{"formula": "amorphous ZrF4", "case": "reaction Zr(C2H5)2* + F* + C2H6(g) → Zr(C2H5)3* + HF(g) at a top Zr atom (originally bonded to 6 F), 1.39 nm² cell", "xc": "RPBE//r2SCAN+rVV10", "remark": "not checked against measurements; one site of one small amorphous model", "ligand uptake energy (negative = exothermic) [eV]": 3.44}
{"formula": "Co at the grain boundary of a Σ3 (112)[1-10] symmetric tilt bicrystal of fcc Rh", "case": "substituting for Rh, 2.83 solute atoms per nm²", "xc": "DFT-LDA", "magnetic moment of the Co impurity [μB]": 1.37}
{"formula": "β-Si3N4(10-10) with NH2 and NH coverages of 4.5 and 4.5 nm⁻²", "case": "etch step (*N)3Si(NH2) + HF(g) + NH3(g) → (*N)3SiF + NH3(g) + NH3(g) (HF replacing NH2, with NH3 as the proton's relay), 1.32 nm² cell", "xc": "HSE06-D3(BJ)//r2SCAN+rVV10 with a ωB97M-V cluster correction", "remark": "r2SCAN+rVV10 missed its lab check on barriers", "activation energy E_a with respect to the adsorbed reactant state [eV]": 0.77}
{"formula": "α-quartz SiO2", "sg": "P3_221", "case": "substitutional phosphorus impurity at the silicon site neighboring a silicon vacancy defect, net spin 0 μB at charge -1 and 1 μB at charge -2", "xc": "r2SCAN meta-GGA", "remark": "a lower electronic state was found; one charge is never the lowest (negative U); such energies were too low in their lab check", "E_opt (vertical), electron photoionization to the conduction band from charge -2 [eV]": 5.27, "vertical luminescence energy for valence-band hole capture, initial defect charge -2 [eV]": 1.33}
{"formula": "MgO", "case": "substitutional platinum impurity at the magnesium site, net spin 2 μB at charge 0 and 1 μB at charge -1", "xc": "HSE06 hybrid DFT", "remark": "such values missed their lab check", "Franck–Condon relaxation energy in charge state 0 after a vertical transition from charge state -1 [eV]": 1.49, "S (q = 0, from the q = -1 geometry)": 26, "effective phonon energy ħΩ in charge state 0, along the 0/-1 configuration coordinate [meV]": 49, "Franck–Condon relaxation energy in charge state -1 after a vertical transition from charge state 0 [eV]": 1.50, "S (q = -1, from the q = 0 geometry)": 26, "effective phonon energy ħΩ in charge state -1, along the 0/-1 configuration coordinate [meV]": 50}
{"formula": "HfF4(100)", "case": "ligand transfer F* + Al(CH3)3 → CH3* + AlF(CH3)2, which hands CH3 to a top Hf atom (originally bonded to 6 F; already with 1 CH3 in place of as many F), 1.52 nm² cell", "xc": "ωB97M-V//r2SCAN+rVV10", "remark": "not checked against measurements; the product has a lower form", "reaction energy from the most stable bound state found to the separated products [eV]": 2.29}
{"formula": "interstitial O near the interface of amorphous HfO2 on amorphous In2O3", "case": "2.9 Å into the amorphous In2O3 from interface 2, bonded to 1 Hf + 2 In at charge +1, bonded to 4 In at charge -2", "xc": "TASK", "remark": "one site in one model; shallow levels aren't counted; a stable charge may be missing; the defect moves or rebonds away from this site; a charge may be bound only by the small cell", "most stable defect charge state with the Fermi energy at the amorphous In2O3 valence-band edge [e]": 1, "defect charge state with the Fermi level at the conduction band edge of amorphous In2O3 [e]": -2}
{"formula": "HfSiO4", "sg": "I41/amd", "case": "Al migration by the interstitial mechanism, path: the lowest for long-range travel, charge +1", "xc": "DFT (PBEsol)", "remark": "not checked against measurements", "migration energy barrier [eV]": 1.53}
{"formula": "non-crystalline In-Ga oxide of metal composition In:Ga = 3:1", "case": "O atom (neighbours Ga at 1.87 Å (which has 5 O), In at 2.17 Å (5 O), In at 2.21 Å (6 O), In at 2.30 Å (5 O); 2.55 Å from the defect) at an O vacancy holding two H (charge 0; as two H on metals; the missing O was bonded to 3 In and 1 Ga; nearest metals In at 2.1 Å, Ga at 2.2 Å, In at 2.3 Å, In at 2.4 Å and In at 3.3 Å)", "xc": "HSE06 on r2SCAN geometries", "remark": "such values missed their lab check; a learned potential made the glass", "¹⁷O quadrupolar coupling constant C_Q [MHz]": -2.33, "quadrupole asymmetry parameter η": 0.67}
{"formula": "ordered Hf0.5Zr0.5O2", "sg": "Pc", "case": "substitutional sulfur impurity at the oxygen site, polar orthorhombic phase, Hf and Zr in alternate (001) planes, charge +1, spin 1/2, on the O site with 2 Hf and 1 Zr at a mean 2.11 Å, about C1 symmetry, nucleus: Zr with 6 O at 2.03 to 2.35 Å and 1 S at 2.50 Å, 2.5 Å from the atom with the most spin", "xc": "DD-PBE0 on HSE06 geometries", "remark": "this charge is never the stable one", "quadrupole interaction constant eQV_zz/h for zirconium-91 [MHz]": -37.2, "net unpaired spin inside the atomic Voronoi polyhedron [electrons]": -0.006}
{"formula": "ordered Ga0.75Al0.25P", "sg": "P-43m", "case": "substitutional iridium impurity at the gallium site, an ordered alloy, in the growth that favours it most, with chemical potentials relative to the elements of -1.21 eV for Ir and -0.42 eV for Ga", "xc": "r2SCAN with HSE06 band edges", "remark": "not checked against measurements", "energy of formation for net charge +2 with the electron chemical potential at the VBM [eV]": 1.77, "energy of formation for net charge -1 with the electron chemical potential at the VBM [eV]": 4.16, "energy of formation for net charge -2 with the electron chemical potential at the VBM [eV]": 6.25, "energy of formation for net charge -3 with the electron chemical potential at the VBM [eV]": 8.86}
{"formula": "amorphous 1:2:1 indium-gallium-zinc oxide", "case": "O atom (bonded to 1 In and 2 Ga; 1.59 Å from the defect) at interstitial H (charge +1; as a hydroxyl; nearest metals Zn at 2.3 Å, In at 2.4 Å, Ga at 2.6 Å, In at 2.6 Å and Ga at 2.8 Å)", "xc": "r2SCAN meta-GGA", "remark": "not checked against measurements; a learned potential made the glass; without the cell's charged background, about 0.2 eV higher per unit of positive charge; with the core hole its sign may differ", "O 1s binding energy shift in the initial-state approximation, relative to the O mean in the pristine film [eV]": -0.02, "initial-state ΔBE(O 1s) vs. the same atom without the defect [eV]": 0.50}
{"formula": "non-crystalline Ga-Zn oxide of metal composition Ga:Zn = 1:1", "case": "O atom (bonded to 2 Ga and 2 Zn at 1.88 to 2.12 Å), defect-free, quenched sample 4", "xc": "r2SCAN meta-GGA", "remark": "such values missed their lab check; a learned potential made the glass", "¹⁷O quadrupolar coupling constant C_Q [MHz]": 3.59, "quadrupole asymmetry parameter η": 0.48}
{"formula": "amorphous Ga-Zn oxide (Ga:Zn = 1:2)", "case": "Zn atom (bonded to 3 O; 2.12 Å from the defect) at an O vacancy holding one H (charge +1; as H on metal; the missing O was bonded to 4 Zn; nearest metals Zn at 1.7 Å, Zn at 1.9 Å, Zn at 2.1 Å, Zn at 2.4 Å and Zn at 3.4 Å)", "xc": "r2SCAN meta-GGA", "remark": "such values missed their lab check; a learned potential made the glass", "QCC C_Q for Zn-67 [MHz]": 46.1, "quadrupole asymmetry parameter η": 0.55}
{"formula": "the reaction SiH2Cl2* → SiHCl2* + H* on Si-terminated Mo3Si(110) precovered with 3.0 CO per nm²", "case": "1.35 nm² cell", "xc": "RPBE//rev-vdW-DF2", "reverse reaction barrier with respect to separately adsorbed products [eV]": 0.00, "energy of the activated complex relative to the reactant in the gas phase [eV]": -0.45, "difference in gas-referenced transition-state energy between the covered and clean surfaces (covered − clean) [eV]": 0.17}
{"formula": "cyclic C(CF3)CHC(CF3)OSiO adsorbed on the Ir(111) surface", "xc": "RPBE//rev-vdW-DF2", "remark": "the same calculation in rev-vdW-DF2 missed its lab check", "formation energy relative to HF(g), CH4(g), H2O(g), SiH4(g) and H2(g) [eV]": 9.96}
{"formula": "gaseous Se(CF3)", "case": "name: (trifluoromethyl)selenium", "xc": "binary-encounter-Bethe (BEB) theory on G0W0 levels//ωB97X-D3(BJ)", "remark": "not checked against measurements", "position of the maximum in the electron ionisation cross-section [eV]": 92}
{"formula": "non-crystalline In-Zn oxide of metal composition In:Zn = 1:3", "case": "O atom (neighbours Zn at 2.05 Å (which has 4 O), In at 2.07 Å (5 O), In at 2.15 Å (5 O), In at 2.39 Å (5 O); 3.62 Å from the defect) at an O vacancy holding one H (charge -1; as H on metal; the missing O was bonded to 2 In and 2 Zn; nearest metals Zn at 1.9 Å, In at 1.9 Å, Zn at 2.1 Å, In at 2.4 Å and Zn at 2.7 Å)", "xc": "r2SCAN ΔSCF", "remark": "not checked against measurements; a learned potential made the glass; it may ionize in a larger cell; metals trap two of the electrons, and in HSE06 such forms are almost never as stable as charge +1; without the cell's charged background, about 0.2 eV higher per unit of positive charge", "ΔBE(O 1s) relative to the O mean in the defect-free film [eV]": -0.01}
{"formula": "parallel bilayer of GaSe-type AlSe in AbbA BccB stacking", "case": "sites lettered from the bottom, anions in capitals", "xc": "DFT-LDA", "remark": "not checked against measurements", "VBM energy with the top-side vacuum level set to zero [eV]": -5.761, "conduction band edge with respect to the vacuum level above the slab [eV]": -4.222}
{"formula": "monoclinic HfO2(-111) hydroxylated to 2.3 bridged and 2.3 terminal OH groups/nm²", "case": "Hf atom (in C6H17HfN3; bonded to 3 N and C, and to 2 O of the surface) of the adsorbed product of the step O-Hf(NMe2)3* + O → O-Hf(NMe2)2(NMeCH2)* + OH (earlier: Hf(NMe2)4 binds at O-H and loses NMe2 as HNMe2), coverage 0.76 per nm²", "xc": "r2SCAN on r2SCAN+rVV10 geometries", "remark": "the product may have lower forms", "Bader atomic charge q(Hf) in the electronic ground state [e]": 2.40, "Hf Bader charge (core-hole state, incl. hole charge) [e]": 2.41, "on-site spin magnetic moment μ_s of Hf (ground state, no core hole) [μB]": 0.07, "site-resolved Hf spin moment after core-hole creation [μB]": 0.16, "gain in QTAIM electron population of the adsorbate due to the core hole (exaggerates the charge transfer)": 0.36}
{"formula": "reaction Si2Cl6* → 2 SiCl3* on Ni-terminated δ-Ni2Si(100) (axes b < a < c) precovered with 1.9 PF3 per nm²", "case": "1.05 nm² cell", "xc": "rev-vdW-DF2", "remark": "this method missed its lab check on clean surfaces' barriers; close to its periodic image, so may depend on the cell's size; only an estimate, as no saddle converged", "activation energy from the adsorbed reactant [eV]": 0.56, "reverse reaction barrier with respect to separately adsorbed products [eV]": 2.69}
{"formula": "polar orthorhombic (Pca21) Hf0.5Zr0.5O2", "case": "clamped to the polar phase's (011) plane at -2% biaxial strain, in its own lowest orientation, one quasi-random Hf16Zr16O64 cell", "xc": "DFT (PBEsol)", "remark": "not checked against measurements", "film energy relative to the polar orthorhombic phase (Pca2_1) film [meV per formula unit]": 0.0}
{"formula": "4H-SiC", "case": "substitutional vanadium impurity at the silicon site neighboring a carbon interstitial, 4H polytype, charge 0, Cs symmetry", "xc": "r2SCAN meta-GGA", "bond length r(C–C) in the defect center [Å]": 1.352, "total spin magnetic moment [μB]": 1}
{"formula": "H-terminated Si(111) with 7.8 H per nm² replaced by F", "case": "one impact of a neutral 25 eV Ar atom, incident along the normal, aimed at a point 0.1 Å from the highest Si atom, on a line that passes 0.10 Å from F 1.6 Å above the top and 0.10 Å from Si at the top, slab at 0 K", "xc": "r2SCAN molecular dynamics", "remark": "one trajectory, not a mean", "max. Ar depth relative to the highest host atom (positive below, negative above) [Å]": -2.51, "projectile–F distance of closest approach [Å]": 1.51, "projectile–Si distance of closest approach [Å]": 2.82, "maximum E_recoil over all Si atoms of the slab [eV]": 16.52, "maximum E_recoil over all F atoms of the slab [eV]": 5.60}